Computed values

Within HSE06, Na2AgAlAs2 (Ibam) is found to have a calculated band gap of 1.10 eV.

Mg2Pt3O8 (P4332) (temperature: 300) was studied in Boltzmann equation in PET-MAD, on a structure that the potential relaxed and DFT didn't, where its off-diagonal share of the lattice thermal conductivity at 300 K in an MLIP-based BTE calculation equals 1.67 %, its τ$_{4ph}$⁻¹/τ$_{tot}$⁻¹ for heat-carrying phonons at T = 300 K (machine-learned potential, Boltzmann equation) equals 2.7 %, its Λ$_{50}$ at 300 K (phonon BTE, MLIP) equals 247.9 nm, its a-axis lattice thermal conductivity at 300 K (BTE, machine-learned potential) equals 17.78 W/m·K, its b-axis lattice thermal conductivity at 300 K (machine-learned interatomic potential, phonon BTE) equals 17.78 W/m·K and its lattice thermal conductivity along [001] at 300 K obtained by solving the BTE with MLIP force constants equals 17.78 W/m·K.

Rb2GaAlSn4 (Cc) was studied in HSE06, where its calculated minimum vertical gap between the valence and conduction bands equals 0.96 eV.

Within phonons at Γ and the response to a field (r²SCAN+rVV10), Se$_{11}$S (C2) is found to have an ε$_s$ (AMSET input) of 11.0 and an effective polar optical phonon energy of 18 meV.

PdPt3S4 (P42/m) was studied in HSE06, where its ΔH$_f$ equals -0.57 eV per atom.

Within r²SCAN+rVV10, the Ga$_3$AsS$_3$ (20$\bar{1}$) surface (Cm) (remark: may be polar) is found to have a surface formation energy of 0.77 J/m2.

Within r²SCAN, Zr$_3$TiNb$_2$N (Fd$\bar{3}$m) is found to have a calculated band gap of 0.00 eV.

CaHgSi (F-43m) (temperature: 300) was studied in Boltzmann equation in PET-MAD, on a structure that the potential relaxed and DFT didn't, where its average lattice thermal conductivity at 300 K from the Boltzmann transport equation with a machine-learned potential equals 0.95 W/m·K, its MLIP-BTE lattice thermal conductivity κ$_L$ in the best-conducting direction at 300 K equals 0.95 W/m·K, its lowest directional lattice thermal conductivity at 300 K from the Boltzmann transport equation with a machine-learning interatomic potential equals 0.95 W/m·K, its ratio of largest to smallest principal lattice thermal conductivity at 300 K from the phonon Boltzmann equation with a machine-learnt potential equals 1.00, its average isotopically pure lattice thermal conductivity at 300 K (BTE, machine-learning potential) equals 0.97 W/m·K and its average fractional linewidth Γ/ω at T = 300 K from the phonon BTE with an ML potential equals 5.36 %.